{"compound": "orthorhombic Co3 Ni1 Si8", "space_group": "No. 65", "system": "+1.6% equibiaxial strain in (001), other strain components zero", "method": "DFT (PBEsol)", "average distance from each atom to its closest neighbor [Å]": 2.319, "min. Ni–1NN distance [Å]": 2.343, "maximum distance from Ni to its first-shell neighbors [Å]": 2.365}
{"compound": "monoclinic Co2 Pt1 Ru1 Si8", "space_group": "No. 10", "method": "revTPSS", "near-Fermi-level density of states (DOS, window half-width ≈ 0.4 eV) [states/eV per atom]": 0.342}
{"compound": "rhombohedral Bi1 Ge2 Sb1 Te5", "space_group": "No. 160", "method": "optB88-vdW", "lowest ω_opt(Γ) (< 0 if imaginary) [cm-1]": 22.48}
{"compound": "Co2Ni2B3", "space_group": "C2/c", "method": "DFT (PBE)", "max. atomic spin moment ms [μB]": 0.000}
{"compound": "tetragonal cuprous aluminum chloride", "space_group": "No. 112", "system": "+3% shear deformation between [001] and [110]", "method": "DFT (PBEsol)", "electron effective mass m* [m_0]": 0.40}
{"compound": "W4S7Se", "space_group": "P3m1", "method": "PBE+D3(BJ)", "lattice constant a [Å]": 3.168, "cell parameter along the c axis [Å]": 24.41, "density [g/cm3]": 8.130, "average distance from each atom to its closest neighbor [Å]": 2.419, "min. Se–1NN distance [Å]": 2.522, "maximum distance from Se to its first-shell neighbors [Å]": 2.522}
{"compound": "monoclinic Mg2 O5 Zn3", "space_group": "No. 8", "system": "under biaxial strain of -2.4% in the (001) plane", "method": "r2SCAN meta-GGA", "theoretical min. direct gap [eV]": 2.076, "experiment": "Zn0.6Mg0.4O (alloy, wurtzite, P63mc): optical gap 4.35 eV (film, 298 K, direct-gap plot, excitonic edge, barrier layer, optical transmittance)"}
{"compound": "orthorhombic Cu1 In1 O1 Te1", "space_group": "No. 25", "system": "at 0.5 gigapascals", "method": "DFT (PBEsol)", "near-Fermi-level density of states (DOS, window half-width ≈ 0.2 eV) [states/eV per atom]": 0.307, "Fermi-surface average of vF [10⁵ m/s]": 4.166}
{"compound": "GeSi2O6", "space_group": "C2", "system": "+0.8% uniaxial strain along [100]", "method": "DFT (PBEsol)", "lattice constant a [Å]": 8.728, "b lattice parameter [Å]": 4.915, "cell parameter along the c axis [Å]": 5.496, "density [g/cm3]": 3.167, "average distance from each atom to its closest neighbor [Å]": 1.639, "min. O–1NN distance [Å]": 1.623}
{"compound": "rock salt strontium monosulfide", "space_group": "No. 225", "system": "ε_[001] = +1%, uniaxial", "method": "r2SCAN meta-GGA", "lowest ω_opt(Γ) (< 0 if imaginary) [cm-1]": 170.1}
{"compound": "cubic Al1 Cr3 N1", "space_group": "No. 221", "method": "MACE-MPA-0 (machine-learned potential)", "remark": "without LO-TO splitting", "highest-frequency Γ mode without LO–TO splitting [cm-1]": 580}
{"compound": "CuPt-ordered InGaP2", "space_group": "No. 160", "method": "GFN1-xTB (tight binding)", "lowest ω_opt(Γ) (< 0 if imaginary) [cm-1]": 53.63}